compound, system, method, remark, result
"hydroxylated α-Al2O3(0001), with 15.3 bridging OH per nm²", "C atom (in C5HF6O2, which has no bond to the surface; bonded to O and 2 C; one of 2 alike) of reacted hexafluoroacetylacetone (enol) (split into C5HF6O2 (with no bond to the surface) and H (on O)), coverage 0.73 per nm²", r2SCAN ΔSCF on r2SCAN+rVV10 geometries, not checked against measurements; other products may be lower, "initial-state part of the C 1s shift (relative to C bonded to O and 2 C in gaseous Hhfac, a mean over 2 such atoms) -1.81 eV"
bare Ru(0001) slab, "C atom (in CO; bonded to O, and to 3 Ru of the surface) of reacted tricarbonyl(1,3-cyclohexadiene)ruthenium (split into C8H8O2Ru (on Ru) and CO (on Ru)), at a coverage of 0.99/nm²", r2SCAN ΔSCF on r2SCAN+rVV10 geometries, not checked against measurements; other products may be lower, "initial-state part of the C 1s shift (relative to C bonded to O and Ru in gaseous Ru(chd)(CO)3, after adding the adsorbate-free surface's work function) 0.04 eV"
hydroxyl-terminated hexagonal La2O3(0001) with a surface OH density of 10.0 nm⁻², "C atom (bonded to H and 2 O, and to O of the surface) of intact adsorbed HCOOH, at a coverage of 0.83/nm²", r2SCAN ΔSCF on r2SCAN+rVV10 geometries, "not checked against measurements; one of several forms of this termination; the surface is metastable, as it has a lower form; at best metastable, as a reacted form is lower; a bond of the surface opens", initial-state part of the C 1s shift (relative to C bonded to H and 2 O in gaseous HCOOH) -0.90 eV
"OH-terminated m-HfO2(-111) (terminal OH: 2.3 nm⁻², bridging OH: 2.3 nm⁻²)", "C atom (in C2CoNO3; bonded to O and Co; one of 2 alike) of the adsorbed product of the step Co(CO)3(NO) → Co(CO)2(NO)* + CO, at a coverage of 0.76/nm²", r2SCAN ΔSCF on r2SCAN+rVV10 geometries, not checked against measurements; the product may have lower forms, initial-state part of the C 1s shift (relative to C bonded to O and Co in gaseous Co(CO)3(NO)) -0.56 eV